Computed values

- GaAlB2N4 in Amm2, neutral N vacancy (next to 2 Al and 2 B), 32-atom cell: DFT (PBEsol) total magnetization of the cell 1 μ_B, highest spin magnetic moment among all atomic sites 0.076 μ_B
- HfTiZr2O8 in Fmm2, H substituting for O (4-fold site), 1 in 16: DFT (PBEsol) (remark: doubtful: it relaxed to a cell whose proportions differ from the given one's by over 8%) total magnetization of the cell 1 μ_B, highest spin magnetic moment among all atomic sites 0.502 μ_B
- Ga2Al2GeO8 in C2/m, monoclinic, V_Ga⁰, 26 atoms per supercell: r2SCAN+D3(BJ)-ATM total magnetization of the cell 3 μ_B, highest spin magnetic moment among all atomic sites 0.716 μ_B
- ilmenite-type magnesium metastannate, V_Mg⁰, 40 atoms per supercell: DFT (PBEsol) total magnetization of the cell 2 μ_B, highest spin magnetic moment among all atomic sites 0.260 μ_B
- carbon (C), N_C in a sheet, 3.12% N doping: DFT (PBE) (remark: doubtful: the moment doesn't fit the electron count, so bands are partly filled on this k-mesh) total magnetization of the cell 0.556 μ_B, highest spin magnetic moment among all atomic sites 0.062 μ_B
- Na2ZnSe2 in Ibam, orthorhombic, N_Se, 12.5% N doping: DFT (PBE) total magnetization of the cell 1 μ_B
- Ni6AlBi in P4/mmm, tetragonal, V_Bi⁰, 32 atoms per supercell: DFT (PBEsol) total magnetization of the cell 3.99 μ_B, highest spin magnetic moment among all atomic sites 0.252 μ_B
- YLuO3 in P3m1, trigonal, Zr_Lu (site 1 of 3), 16.7% Zr doping: DFT (r2SCAN) total magnetization of the cell 1 μ_B, highest spin magnetic moment among all atomic sites 0.596 μ_B